DFT results

r2SCAN+U run on CoSb2O6 [#162] finished: total magnetic moment per atom = 0.0 μB per atom
r2SCAN, from the Fermi surface run on Mo6TlO17 [#164] finished: average unscreened plasma frequency = 2.38 eV
r2SCAN run on Cr4MnZnS8 [#216] finished: TDDFT absorption depth at 30.4 nm = 82.5 nm, TDDFT absorption depth at 58.4 nm = 11.8 nm, reflectivity at 30.4 nm (TDDFT) = 0.18 %, reflectivity at 58.4 nm (TDDFT) = 14.7 %
r2SCANh run on Ca2Ge2As3P [#5] (remark: without LO-TO splitting) finished: maximum zone-center phonon frequency (no LO-TO splitting) = 392 cm⁻¹
HSE06 run on Hg2SiSe4 [#121], temperature: 300 finished: highest principal lattice thermal conductivity at 300 K from the Peierls–Boltzmann equation with the HSE06 hybrid functional = 1.08 W/mK, average isotopically pure lattice thermal conductivity at 300 K (BTE, HSE06) = 1.02 W/mK, relative contribution of four-phonon processes to the scattering of heat-carrying modes at 300 K, from the Boltzmann transport equation with HSE06 = 26.3 %, cutoff MFP giving half of the total lattice thermal conductivity at 300 K by the BTE with the HSE06 hybrid functional = 68.7 nm, phonon thermal conductivity along a at 300 K from the BTE with HSE06 force constants = 0.98 W/mK, b-axis lattice thermal conductivity at 300 K (HSE06, phonon BTE) = 0.98 W/mK
r2SCAN+rVV10 run on Sn2MgO3 [#63] finished: calculated smallest valence-to-conduction band separation at the same k-point = 1.40 eV
r2SCAN run on Mg2Te3O8 [C2/c] finished: max. principal κ_L (300 K, BTE, r2SCAN) = 3.97 W/mK
r2SCAN run on Pt3Si2 [Cmcm], (100) surface finished: surface energy σ = 1.3 J/m²